* CF adsorbed on Ru(0001) with an O precoverage of 3.9 nm⁻², in-plane cell area 1.02 nm²: RPBE//rev-vdW-DF2 (remark: the same calculation in rev-vdW-DF2 missed its lab check on clean surfaces) formation energy (against CH4(g), HF(g) and H2(g)) 2.17 eV, change in adsorption energy from the clean surface (positive if weaker) 0.60 eV
* Cu atom inserted into amorphous Y2Si2O7, charge state +1, averaged over cells: DD-PBE0 on r²SCAN geometries (remark: not checked against measurements; a learned potential made the glass) barrier to migrate 10 Å from its lowest site 1.41 eV
* bare Pt(111) slab, Si atom (in SiH; bonded to H, and to 3 Pt of the surface) of reacted SiH4 (split into SiH (on Pt) and 3 × H (on Pt)), surface coverage 0.94 nm⁻²: PBEsol ΔSCF on r²SCAN+rVV10 geometries (remark: not checked against measurements; other products may be lower) core-level Si 2p3/2 binding-energy shift (relative to Si bonded to 4 H in gaseous SiH4, after adding the adsorbate-free surface's work function) -1.48 eV
* Al(N(CH3)2)F adsorbed on Al/Ru-terminated RuAl(110): rev-vdW-DF2 net Bader charge on the adsorbate 0.57 e, work function change on adsorption (one adsorbate per 1.01 nm²) -0.01 eV, highest harmonic wavenumber of the adsorbate 2985 cm-1
* O interstitial in amorphous In-Ga-Zn-O (In:Ga:Zn = 10:1:1), EF = E_CBM, μ = ½E(O2): DD-PBE0 (remark: a learned potential made the glass; not checked against measurements, and a related check on crystals missed) standard deviation over sites of the formation energy (charge 0) 0.21 eV
* bare GaN(10-10) surface, ordered monolayer of the phosphonic acid C11H26NO3P (R-PO(OH)2 → RPO3H* + H*, R = 11-aminoundecyl, H* on a surface anion), surface density 4.06 molecules per nm², 2 in each cell: optB88-vdW on rev-vdW-DF2 geometries (remark: not checked against measurements; protons moved, so the layer isn't quite the equation's product) reaction energy per molecule (from the uncoated surface and the gas, negative if favourable) -5.80 eV
* bixbyite In2O3 (Ia-3), Ga–Mo complex (Ga_In–Mo_In), charge +1, spin 1, on the In site with 6 O at a mean 2.18 Å and the In site with 6 O at a mean 2.19 Å, about C1 symmetry, nucleus: In with 6 O at 2.13 to 2.26 Å, 3.38 Å from the atom with the most spin: PBEsol on HSE06 geometries (remark: not a gapped ground state in this method; the isotropic part lacks core polarization) isotropic ¹¹⁵In hyperfine coupling a 140 MHz, axial ¹¹⁵In hyperfine coupling b (A∥ = a + 2b) 2.42 MHz
* adsorbate-free Cu(111), one impact of a neutral 50 eV Ar atom, target at 0 K, bombarded at 30° to the normal, line of incidence 0.53 and 1.92 Å from two Cu atoms in the top surface plane, when the incident particle experiences the largest force: r²SCAN molecular dynamics (remark: one trajectory, not a mean) force on the projectile 110.0 eV/Å, distance from the projectile to the nearest Cu atom 1.27 Å, depth of the projectile (below the host's highest atom, negative above it) -0.82 Å, kinetic energy of the projectile 11.87 eV